compound & case & functional & position of the slab's highest filled level prior to reaction, with the vacuum level set to zero [eV] & lowest unoccupied orbital energy of the initial slab on the absolute vacuum scale [eV] & highest occupied orbital energy ε_HOMO of the slab relative to E_vac (post-step, any volatile product removed) [eV] & lowest unoccupied energy level of the slab relative to vacuum after the reaction step and removal of any gaseous product [eV] \\
\hline
α-cristobalite SiO₂(101) surface with 4.9 single silanols/nm² & etch step (*O)3Si(OCH3) + HF(g) + H2O(g) → (*O)3SiF + CH3OH(g) + H2O(g) (HF replacing OCH3, with H2O as the proton's relay), in-plane cell area of 1.63 nm² & r2SCAN+rVV10 & -7.68 & -1.42 & -8.19 & -1.58 \\